Computed values

rock-salt magnesium oxide, complex formed by a H interstitial and N incorporated on the O sublattice, charge -1, spin 1/2, about Cs symmetry, nucleus: Mg with 1 H at 1.87 Å and 6 O at 2.07 to 2.19 Å, 1.87 Å from the atom with the most spin / PBEsol on HSE06 geometries (remark: this charge is never the stable one) / ²⁵Mg NQCC -1.82 MHz / net unpaired spin inside the atomic Voronoi polyhedron 0.002 electrons